Computed values

Within optB88-vdW, ScZrAu$_{6}$ [P4/mmm, No. 123] is found to have a N(E) within ~0.2 eV of E$_{F}$ of 0.930 states/eV per atom.
Within optB86b-vdW, InGaPSb [P2$_{1}$/m, No. 11] is found to have a N(E) within ~0.2 eV of E$_{F}$ of 0.342 states/eV per atom.
WV$_{5}$N$_{3}$ [P3m1, No. 156] was studied in HSE06 hybrid DFT, where its N(E) within ~0.2 eV of E$_{F}$ equals 0.417 states/eV per atom.
ScNbMoGa [P4mm, No. 99] ((110) biaxial strain, ε = +0.5%) was studied in HISS, where its N(E) within ~0.2 eV of E$_{F}$ equals 0.443 states/eV per atom, its avg. Fermi velocity v$_{F}$ equals 4.467 10⁵ m/s, its total energy per atom referenced to zero strain equals 0.125 meV per atom and its mean biaxial stress (tension positive) equals 0.435 GPa.
Within HSE06 hybrid DFT, Sc$_{3}$PTe$_{2}$ [I4/mmm, No. 139] (keeping the In$_{3}$PTe$_{2}$ lattice) is found to have a N(E) within ~0.2 eV of E$_{F}$ of 0.431 states/eV per atom.
CrB-type NiB was studied in DFT (PBEsol), where its N(E) within ~0.2 eV of E$_{F}$ equals 0.282 states/eV per atom, its avg. Fermi velocity v$_{F}$ equals 4.839 10⁵ m/s, its arithmetic mean of the Voigt and Reuss shear moduli equals 117.2 GPa, its Young's modulus E in the Hill approximation equals 308.9 GPa, its ν$_{H}$ equals 0.318 and its v$_{L}$ (polycrystal) equals 7.727 km s⁻¹.
Within HSE06 hybrid DFT, Cu4SSeTe2 [P3m1, #156] is found to have a N(E) within ~0.2 eV of E$_{F}$ of 0.548 states/eV per atom.
Within AM05+SOC, ordered GaSb$_{0.75}$P$_{0.25}$ [P$\bar{4}$3m, No. 215] (-1.5% uniaxial deformation along [111]) is found to have a N(E) within ~0.2 eV of E$_{F}$ of 0.031 states/eV per atom.